At the r²SCAN+D3(BJ) level, Sr2Sb5As in Cm shows an energy of mixing from SrSb3 and SrAs3 in the C2/m structure of 13.31 meV/atom.